DFT results

Formula & Functional & Remark & Result \\
\hline
Fm-3m Al(111) on Cmce FeSi2(110) & r2SCAN+rVV10 & this method failed a lab check: work of separation & work of separation 2.32 J/m^2 \\
I-43d Sc4C3(100) on R-3c Ga2O3(01-12) & r2SCAN+rVV10 & - & work of separation 2.88 J/m^2; shortest interfacial contact distance 1.94 Å; dipole-induced potential shift at the interface -1.10 eV \\
P42/mnm TiO2(100) on Pm-3m BaSnO3(100) & r2SCAN+rVV10 & - & work of separation 1.25 J/m^2; shortest interfacial contact distance 1.93 Å; dipole-induced potential shift at the interface 1.64 eV \\
P-3m1 platinum disulfide (0001)/R-3m antimony telluride (0001) interface & r2SCAN+rVV10 & - & work of separation 0.283 J/m^2; shortest interfacial contact distance 3.42 Å; dipole-induced potential shift at the interface 0.471 eV \\
P21/m molybdenum ditelluride (001)/Fm-3m hafnium nitride (100) interface & r2SCAN+rVV10 & - & work of separation 1.51 J/m^2; shortest interfacial contact distance 2.85 Å; work function difference (MoTe2 minus HfN) 2.53 eV \\
Fddd titanium disilicide (010)/P-3m1 lanthanum oxyselenide (0001) interface, fit 3 & r2SCAN+rVV10 & this method failed a lab check: work of separation & work of separation 1.26 J/m^2 \\
P63/mmc lanthanum (0001)/Fm-3m nickel disilicide (111) interface & r2SCAN+rVV10 & - & work of separation 3.40 J/m^2; shortest interfacial contact distance 2.98 Å; work function difference (La minus NiSi2) -1.28 eV \\
palladium (001)/rutile-structured tin dioxide (110) interface & r2SCAN+rVV10 & this method failed a lab check: a work of adhesion's change between two substrates & work of separation 1.71 J/m^2; adhesion energy Wad (capped at twice the metal's surface energy) 1.71 J/m^2; Young contact angle θY 101 ° \\
Pnma antimony selenide (100)/Pm-3m barium stannate (110) interface & r2SCAN+rVV10 & - & work of separation 0.706 J/m^2; shortest interfacial contact distance 2.17 Å; dipole-induced potential shift at the interface 0.0778 eV \\
P4/nmm BiOI(001) on P4/nmm Bi2OS2(001) & r2SCAN+rVV10 & - & work of separation 0.320 J/m^2; shortest interfacial contact distance 3.70 Å; dipole-induced potential shift at the interface -0.239 eV \\
Pm-3m BaNbO3 (100)/Fddd titanium disilicide (010) interface & r2SCAN+rVV10 & - & work of separation 1.80 J/m^2; shortest interfacial contact distance 1.74 Å; work function difference (BaNbO3 minus TiSi2) -1.90 eV \\
Pnma magnesium orthosilicate (100)/P42/mnm magnesium fluoride (100) interface & r2SCAN+rVV10 & - & work of separation 1.57 J/m^2; shortest interfacial contact distance 1.90 Å; dipole-induced potential shift at the interface -2.68 eV \\